Calculated properties

At the HSE06 level, a Sn–vacancy defect pair (Sn$_\text{Ga}$–V$_\text{Ga}$) in gallium(III) nitride (charge 0, spin 1, about Cs symmetry, nucleus: N with 3 Ga at 1.87 to 1.88 Å, 3.51 Å from the atom with the most spin) shows a nitrogen-14 hyperfine interaction tensor eigenvalue closest to zero of 2.11 MHz, a ¹⁴N principal hyperfine coupling constant (middle by magnitude) of 2.33 MHz, an A(¹⁴N) principal value (largest in magnitude) of 5.95 MHz and a core contribution to A$_{iso}$(¹⁴N) of -1.27 MHz. At the HSE06 level, a S–vacancy defect pair (S$_\text{N}$–V$_\text{N}$) in aluminum nitride (charge -1, spin 1/2, about C1 symmetry, nucleus: N with 4 Al at 1.86 to 1.97 Å, 4.7 Å from the atom with the most spin) shows a nitrogen-14 hyperfine interaction tensor eigenvalue closest to zero of 20.4 MHz, a ¹⁴N principal hyperfine coupling constant (middle by magnitude) of 20.5 MHz, an A(¹⁴N) principal value (largest in magnitude) of 25.6 MHz and a core contribution to A$_{iso}$(¹⁴N) of -1.21 MHz. According to HSE06, a H–H defect pair (H$_\text{i}$–H$_\text{i}$) in c-boron nitride (charge +1, spin 1/2, about C3v symmetry, nucleus: N with 4 B at 1.51 to 1.58 Å, 2.01 Å from the atom with the most spin, mean of 3 alike) (remark: this charge is never the stable one) has a nitrogen-14 hyperfine interaction tensor eigenvalue closest to zero of 3.05 MHz, a ¹⁴N principal hyperfine coupling constant (middle by magnitude) of 3.29 MHz, an A(¹⁴N) principal value (largest in magnitude) of 11.3 MHz and a core contribution to A$_{iso}$(¹⁴N) of -1.88 MHz. At the HSE06 level, a Tc substitutional on Si (Tc$_\text{Si}$) in β-silicon nitride (charge +1, spin 1, about Cs symmetry, nucleus: N with 2 Si at 1.73 to 1.75 Å and 1 Tc at 1.88 Å, 1.88 Å from the atom with the most spin, mean of 2 alike) shows a nitrogen-14 hyperfine interaction tensor eigenvalue closest to zero of -2.52 MHz, a ¹⁴N principal hyperfine coupling constant (middle by magnitude) of -4.40 MHz, an A(¹⁴N) principal value (largest in magnitude) of 5.91 MHz and a core contribution to A$_{iso}$(¹⁴N) of -3.06 MHz.